Simulation summary

At the SCAN level, a neutral O interstitial in rutile NiF2 (P42/mnm) (24-atom cell, F-rich) (remark: doubtful: it includes the strain energy of another functional's geometry) shows an E_f of 3.02 eV.
According to DFT-PBE, tetragonal Sr2ZrSnO6 (#87) has a V/N of 13.9 Å^3/atom.
According to rev-vdW-DF2, indium-site tin (SnIn) in monoclinic Sc3InN4 (#12) (site fraction 1/6) (remark: doubtful: it includes the strain energy of another functional's geometry) has a substitutional energy of 0.37 eV.
At the DFT-PBE level, the orthorhombic Cu3Zn(110) surface (#47) (8.4 Å thick film) (remark: doubtful) shows an electronic DOS in a window of about ±0.2 eV centered on the Fermi energy of 0.306 states/eV per atom.
At the DFT-PBE level, the hexagonal MoN(10-10) surface (#194) (4.9 Å thick film) shows an E_surf of 1.81 J m⁻².
At the DFT-PBE level, In3Ga3Al2P8 (C2) shows a density of 3.898 g/cm^3, a mean nearest-neighbour (NN) spacing of 2.416 Å, a lattice parameter a of 8.035 Å, a length of lattice vector b of 11.29 Å, a cell length c of 8.031 Å and a β (conventional cell) of 90.00 degrees.
At the LAK level, the orthorhombic GaAl2Sb3(010) surface (#44) (19.6 Å thick film) shows a theoretical E_gap of 1.00 eV.
According to DFT-PBEsol, silicon-site zinc (ZnSi) (next to 2 Ge, 3 Mo, 3 Si and 2 W) in monoclinic W2MoGe2Si4 (#8) (site fraction 1/12) has an electronic DOS in a window of about ±0.4 eV centered on the Fermi energy of 0.244 states/eV per atom.